Q: What does r2SCAN on HSE06 geometries give for B on N's site in h-BN [P63/mmc] (at the measured lattice, charge +1, spin 1/2, about C1 symmetry, nucleus: B with 3 N at 1.44 to 1.47 Å, 4.14 Å from the atom with the most spin) (remark: the state is in doubt)?
A: The quadrupole coupling eQVzz/h of ¹¹B is 3.64 MHz and the net spin on the atom (in its Voronoi cell) is 0.011 electrons.